Simulation summary

| formula | case | theory | remark | result |
|---|---|---|---|---|
| InGaZnO4 (amorphous) | Ga atom (bonded to 5 O; 3.89 Å from the defect) at an O vacancy with one H 2.7 Å away (charge -1; as H on metal; the missing O was bonded to 1 In and 3 Zn; the metals nearest to the vacant site are In at 1.4 Å, Zn at 2.2 Å, Zn at 2.4 Å, Zn at 3.0 Å and In at 3.2 Å) | DFT-r2SCAN | such values missed their lab check; a learned potential made the glass; metals trap two of the electrons, and in HSE06 such forms are almost never as stable as charge +1; includes a lasting rearrangement of the glass | C_Q (e²qQ/h) of ⁷¹Ga 9.7 MHz; electric-field-gradient (EFG) asymmetry η 0.61 |
| Ca,Ta-codoped polar orthorhombic ZrO2 (Pca2₁) with 6.25% Ca and 12.5% Ta on the cation sites | zero stress, single Zr26Ta4Ca2O64 SQS, single domain, axis 1 ∥ long axis, axis 3 ∥ P (fluorite reference) | r2SCAN+rVV10 | not checked against measurements | e33 -1.51 C m⁻²; e31 -1.64 C m⁻²; e32 -1.79 C m⁻²; e15 -0.12 C m⁻²; e24 1.06 C m⁻² |